{"formula": "bare RuAl(110)", "case": "surface Ru atom (bonded to H, 6 Al and 4 Ru, and to C of the adsorbate; 0.1 Å above the adsorbate-free surface's top heavy atom) beside reacted SiMe3F (split into C2H6FSi (on Ru) and CH3 (on Ru)), coverage 1.00 per nm²", "xc": "RPBE ΔSCF on r²SCAN+rVV10 geometries", "remark": "its lab check passed, but had no case like this; other products may be lower", "Ru 3d5/2 CLS relative to the substrate component [eV]": 0.17}